GeVTe6 (C2/m), (100) surface, ending in 2 Te over 2 Te and Te; r2SCAN+rVV10; out-of-plane displacement of outer tellurium atoms (positive away from the slab centre): 0.03 Å
monoclinic BaAs2 (010) surface (Pc), outermost layer a half-occupied layer of Ba, subsurface As, from the bulk band edges; HSE06; VBM depth below vacuum: 3.03 eV
tetragonal AgCd2AlO4 (I-42m), Si_{Al}; HSE06; ε(+1/0) − E_v: 1.34 eV; E_c − ε(+1/0): 0.02 eV
hexagonal Ru5Pt (10-10) surface (P-62m), outermost layer a half-occupied layer of RuPt, subsurface 2 Ru; r2SCAN; work function: 4.82 eV
orthorhombic Hf3Pd4P3 (101) surface (Pnma), outermost layer P, subsurface Pd and Hf; r2SCAN; work function: 4.29 eV
m-ZrO2, Mg_{Zr}-Ga_{Zr}; PBE0; E_bind for Ga_{Zr}[-1] + Mg_{Zr}[-2] -> (Ga_{Zr}-Mg_{Zr})[-3] (positive if bound): -0.16 eV
MgZnS2 (Pmc21), Li on Mg's site; r2SCAN with HSE06 band edges; ε(0/-1) − E_v: 0.80 eV; E_c − ε(0/-1): 3.08 eV
hexagonal Sm2Mn12P7 (11-20) surface (P-6), outermost layer Mn, subsurface SmP (out of Sm2P) and Mn; r2SCAN; work function: 3.16 eV
hexagonal Y2Ru3Ir (10-10) surface (P63/mmc), outermost layer Y2Ru, subsurface 2 Ru; r2SCAN; out-of-plane displacement of outer yttrium atoms (positive away from the slab centre): 0.09 Å; out-of-plane displacement of outer ruthenium atoms (positive away from the slab centre): -0.09 Å
Hg (P6/mmm), (0001) surface, ending in 2 Hg over Hg; r2SCAN; work function: 4.09 eV; vs experiment: Hg (solid, R-3m): work function 4.49 eV (83 to 234 K, photoelectric threshold)
orthorhombic CsTmZnTe3 (Cmcm), V_{Tm}; HSE06 (remark: further charges may be stable; 4f levels left out); ε(+1/-1) − E_v: 0.55 eV; E_c − ε(+1/-1): 1.53 eV; ε(-1/-3) − E_v: 1.06 eV; E_c − ε(-1/-3): 1.03 eV
Cu2Ga2Te3Se (C2), (001) surface, ending in Te over Ga, from the bulk band edges; HSE06; VBM depth below vacuum: 5.28 eV
ErPtSb (F-43m), (100) surface, ending in half a plane of Pt over ErSb; r2SCAN; out-of-plane displacement of outer platinum atoms (positive away from the slab centre): -0.54 Å
tetragonal AgInGeTe4 (I-4), H_{i}; r2SCAN+rVV10 with HSE06 band edges; ZPL position for electron capture by a center of charge 0: 0.92 eV; Franck–Condon shift for electron capture at charge 0: 0.61 eV
Ag2CdGeS4 (I-42m), (103) surface, ending in S over Ge, from the bulk band edges; r2SCAN; VBM depth below vacuum: 5.86 eV
monoclinic Sr2Ru3O8 (C2/m); r2SCAN; computed smallest direct gap: 0.54 eV